H-Si(111) surface, reaction GeH3SiH3(g) + H* → SiH3* + GeH4(g) (exchange with a surface group; the molecule's Si atom gives one of its own H atoms to the leaving group, and takes the surface's) at a surface Si atom, cell area 1.15 nm² by transition-state theory on HSE06-D3(BJ)//r²SCAN+rVV10 with a CCSD(T) cluster correction (remark: not checked against measurements) -> log10 of the pseudo-first-order rate constant (s⁻¹) for reaction of a free site with the gas at 1 Torr and 400 °C -10.9, log10 of the pseudo-first-order rate constant (s⁻¹) for reaction of a free site with the gas at 1 Torr and 600 °C -7.8, log10 of the pseudo-first-order rate constant (s⁻¹) for reaction of a free site with the gas at 1 Torr and 800 °C -5.8, log10 of the pseudo-first-order rate constant (s⁻¹) for reaction of a free site with the gas at 1 Torr and 1000 °C -4.4, base-10 logarithm of the forward reaction rate constant (s⁻¹) from the adsorbed complex at 400 °C -2.6, base-10 logarithm of the forward reaction rate constant (s⁻¹) from the adsorbed complex at 600 °C 0.8
α-quartz SiO2(10-10) with 7.6 × 10¹⁴ vicinal silanols cm⁻², etch step (*O)3SiF + HF(g) → (*O)2SiF2 + *OH (HF breaking the Si-O back bond, with a neighbouring group of the surface as the proton's relay), cell area 1.31 nm² by transition-state theory on r²SCAN+rVV10 (remark: this method missed its lab check on barriers) -> log₁₀[r(1 Torr, 250 °C)/s⁻¹] for reaction from the gas phase (r per free site) -7.9, log₁₀[r(1 Torr, 600 °C)/s⁻¹] for reaction from the gas phase (r per free site) -4.0, log10 k (k in s⁻¹, reaction from the adsorbed state, 25 °C) -16.8, log10 k (k in s⁻¹, reaction from the adsorbed state, 250 °C) -4.4, log10 k (k in s⁻¹, reaction from the adsorbed state, 600 °C) 2.1
(110) surface of germanium with every outermost atom terminated by a single hydrogen atom, etch step (*Ge)(*GeH)2GeF + H2O(g) → (*GeH)2GeF(OH) + *GeH (H2O breaking the Ge-Ge back bond), cell area 1.36 nm² by transition-state theory on rev-vdW-DF2//r²SCAN+rVV10 (remark: r2SCAN+rVV10 missed its lab check on barriers) -> log₁₀[r(1 Torr, 25 °C)/s⁻¹] for reaction from the gas phase (r per free site) -13.7, log₁₀[r(1 Torr, 250 °C)/s⁻¹] for reaction from the gas phase (r per free site) -6.8, log₁₀[r(1 Torr, 600 °C)/s⁻¹] for reaction from the gas phase (r per free site) -3.0, log10 k (k in s⁻¹, reaction from the adsorbed state, 25 °C) -8.6, log10 k (k in s⁻¹, reaction from the adsorbed state, 250 °C) -0.2
β-phase Si3N4 (10-10) surface functionalized with NH2 at 4.5 groups/nm² and NH at 4.5 groups/nm², etch step (*N)3Si(NH2) + HCl(g) → (*N)3SiCl + NH3(g) (HCl replacing NH2), cell area 1.32 nm² by transition-state theory on rev-vdW-DF2//r²SCAN+rVV10 (remark: r2SCAN+rVV10 missed its lab check on barriers; a higher saddle may lie on the way; a lower path may exist; the saddle covers only a later part of the step) -> log₁₀[r(1 Torr, 600 °C)/s⁻¹] for reaction from the gas phase (r per free site) 2.1